Calculated properties

crystal & symmetry & system & theory & remark & formation energy [eV] \\
\hline
Pd$_3$Ni$_3$GeSi$_5$ & P4mm & neutral missing Ge atom, 48-atom cell, μ$_i$ = μ$_i$(pure element) & optPBE-vdW & doubtful: it includes the strain energy of another functional's geometry & 0.3 \\